Simulation summary

Crystal & Symmetry & Case & Method & Remark & Result \\
\hline
tetragonal intermetallic Ti$_{4}$Mo & I4/m & - & HSE06 hybrid DFT & - & average volume per atom 16.9 Å³ per atom \\
rhombohedral ordered Cd$_{0.2}$Hg$_{0.4}$Zn$_{0.4}$S & R3m & - & GGA-PBEsol & without LO-TO splitting & highest-frequency Γ mode without LO–TO splitting 329 cm^-1 \\
GeCu2O4 & Fddd & +2% biaxial strain in the (110) plane, other dimensions held & GGA-PBEsol & doubtful: it relaxed to a cell whose proportions differ from the given one's by over 8% & net spin moment 0.00 Bohr magnetons per atom \\
ZrNbGe2Sb2 & P4mm & - & MACE-MPA-0 (machine-learned potential) & - & wavenumber of the lowest-lying optical phonon at the Brillouin zone centre (negative if imaginary) 100.4 cm^-1 \\
HfNb3Sn2 & Amm2 & - & GGA-PBEsol & doubtful: it relaxed to a cell whose proportions differ from the given one's by over 8% & longitudinal wave speed c$_{L}$ in a polycrystal 5.054 km s⁻¹; transverse acoustic velocity v$_{T}$ in polycrystalline form 2.767 km s⁻¹; Θ$_{D}$ (elastic) 342.8 K \\
trigonal RbPtO$_{6}$I & P312 & (11-20)-plane biaxial strain: +0.8% & MGGAC & - & calculated minimum direct band gap 2.991 eV \\
KRb3AuICl2 & Pm & - & r2SCAN meta-GGA & - & ρ$_{calc}$ 3.607 g/cm³; average distance from each atom to its closest neighbor 3.323 Å; a 8.328 Å; b-axis length 4.790 Å; lattice constant c 8.449 Å; β (conventional cell) 109.5 ° \\
monoclinic Ba$_{2}$SrPbSe$_{4}$ (barium strontium lead selenide) & P2/m & - & PET-MAD-S 1.6 (machine-learned potential) & - & formation enthalpy -1.97 eV/atom \\
cubic In$_{4}$Sb$_{3}$Bi & P-43m & - & MACE-MPA-0 (machine-learned potential) & without LO-TO splitting & highest-frequency Γ mode without LO–TO splitting 168 cm^-1 \\
tetragonal intermetallic ScW$_{2}$Al$_{4}$ & I4/mmm & - & HSE06 hybrid DFT & - & average volume per atom 16.4 Å³ per atom \\
MgCu2GeTe4 & I-42m & - & HISS & - & calculated minimum direct band gap 1.435 eV; m$_{h}$* (harmonic average over directions) 0.241 m_0 \\
tetragonal HfTa$_{2}$Mo$_{3}$C$_{6}$ (hafnium tantalum molybdenum carbide) & P4/mmm & - & r²SCAN+D3(BJ)-ATM & - & formation enthalpy -0.38 eV/atom \\